Crystal; System; Method; Remark; log10(k_des/s⁻¹) at 200 °C; log10(k_des/s⁻¹) at 300 °C; log10(k_des/s⁻¹) at 400 °C
Ni(dmap)2 adsorbed on Al-terminated NiAl(100); dmap: 1-dimethylamino-2-propoxide; detailed balance with unit sticking on optB88-vdW//rev-vdW-DF2; "the same calculation in rev-vdW-DF2 missed its lab check on binding energies; a bond is so stretched that an adsorbate may be little more than its pieces"; -44.3; -33.4; -25.7